Simulation summary

When a Zn atom (bonded to 4 O; 3.46 Å from the defect) at an O vacancy holding two H (charge +2; as one H on metal and a hydroxyl; the missing O was bonded to 3 In; nearest metals In at 2.0 Å, In at 2.1 Å, In at 2.3 Å, Zn at 3.1 Å and In at 3.2 Å) in amorphous-phase InGaZnO4 is calculated with r²SCAN (remark: not checked against measurements; a learned potential made the glass; without the cell's charged background, about 0.2 eV higher per unit of positive charge; with the core hole its sign may differ), the Zn 1s XPS binding energy shift (initial-state approximation) referenced to the mean of all Zn sites in the defect-free film is 0.40 eV and the defect-induced initial-state shift in the Zn 1s binding energy of the same atom is -0.08 eV.